scalar-relativistic r²SCAN predicts that the Br–Cs pair (neutral atoms, isolated) (pair potential normalized to the Coulomb repulsion of the bare nuclei, lowest electronic state obtained) (remark: not checked against measurements) has a Coulomb screening function at an internuclear distance of 0.3 Å of 0.121, a Coulomb screening function at an internuclear distance of 0.35 Å of 0.0960, a Coulomb screening function at an internuclear distance of 0.4 Å of 0.0756, a Coulomb screening function at an internuclear distance of 0.45 Å of 0.0603, a Coulomb screening function at an internuclear distance of 0.5 Å of 0.0492 and a Coulomb screening function at an internuclear distance of 0.6 Å of 0.0342.
scalar-relativistic r²SCAN gives the Ca–Cu pair (neutral atoms, isolated) (pair potential normalized to the Coulomb repulsion of the bare nuclei, lowest electronic state obtained) (remark: not checked against measurements) a Coulomb screening function at an internuclear distance of 0.2 Å of 0.258, a Coulomb screening function at an internuclear distance of 0.25 Å of 0.198, a Coulomb screening function at an internuclear distance of 0.3 Å of 0.152, a Coulomb screening function at an internuclear distance of 0.35 Å of 0.120, a Coulomb screening function at an internuclear distance of 0.4 Å of 0.0969 and a Coulomb screening function at an internuclear distance of 0.45 Å of 0.0798.
scalar-relativistic r²SCAN predicts that the Li–Fe pair (neutral atoms, isolated) (pair potential normalized to the Coulomb repulsion of the bare nuclei, lowest electronic state obtained) (remark: not checked against measurements) has a Coulomb screening function at an internuclear distance of 1.3 Å of 0.00411, a Coulomb screening function at an internuclear distance of 1.4 Å of 0.00278, a Coulomb screening function at an internuclear distance of 1.5 Å of 0.00170, a Coulomb screening function at an internuclear distance of 1.6 Å of 0.000778, a Coulomb screening function at an internuclear distance of 1.8 Å of -0.000650 and a Coulomb screening function at an internuclear distance of 2 Å of -0.00160.
scalar-relativistic r²SCAN gives the Ne–Ru pair (neutral atoms, isolated) (pair potential normalized to the Coulomb repulsion of the bare nuclei, lowest electronic state obtained) (remark: not checked against measurements) a Coulomb screening function at an internuclear distance of 3 Å of 1.22e-05.
scalar-relativistic r²SCAN predicts that the He–Mo pair (neutral atoms, isolated) (pair potential normalized to the Coulomb repulsion of the bare nuclei, lowest electronic state obtained) (remark: not checked against measurements) has a Coulomb screening function at an internuclear distance of 1.3 Å of 0.00666, a Coulomb screening function at an internuclear distance of 1.4 Å of 0.00504, a Coulomb screening function at an internuclear distance of 1.5 Å of 0.00371, a Coulomb screening function at an internuclear distance of 1.6 Å of 0.00277, a Coulomb screening function at an internuclear distance of 1.8 Å of 0.00163 and a Coulomb screening function at an internuclear distance of 2 Å of 0.00104.
scalar-relativistic r²SCAN gives the Co–Sb pair (neutral atoms, isolated) (pair potential normalized to the Coulomb repulsion of the bare nuclei, lowest electronic state obtained) (remark: not checked against measurements) a Coulomb screening function at an internuclear distance of 0.3 Å of 0.130, a Coulomb screening function at an internuclear distance of 0.35 Å of 0.102, a Coulomb screening function at an internuclear distance of 0.4 Å of 0.0817, a Coulomb screening function at an internuclear distance of 0.45 Å of 0.0663, a Coulomb screening function at an internuclear distance of 0.5 Å of 0.0529 and a Coulomb screening function at an internuclear distance of 0.6 Å of 0.0338.
scalar-relativistic r²SCAN predicts that an isolated pair of neutral Ne and La atoms (lowest electronic state found, the interaction energy over the bare nuclei's repulsion) (remark: not checked against measurements) has a Coulomb screening function at an internuclear distance of 0.5 Å of 0.0639, a Coulomb screening function at an internuclear distance of 0.6 Å of 0.0449, a Coulomb screening function at an internuclear distance of 0.7 Å of 0.0320 and a Coulomb screening function at an internuclear distance of 0.8 Å of 0.0221.
scalar-relativistic r²SCAN gives an isolated pair of neutral Si and Nb atoms (lowest electronic state found, the interaction energy over the bare nuclei's repulsion) (remark: not checked against measurements) a Coulomb screening function at an internuclear distance of 0.2 Å of 0.255, a Coulomb screening function at an internuclear distance of 0.25 Å of 0.196, a Coulomb screening function at an internuclear distance of 0.3 Å of 0.153, a Coulomb screening function at an internuclear distance of 0.35 Å of 0.123, a Coulomb screening function at an internuclear distance of 0.4 Å of 0.102 and a Coulomb screening function at an internuclear distance of 0.45 Å of 0.0836.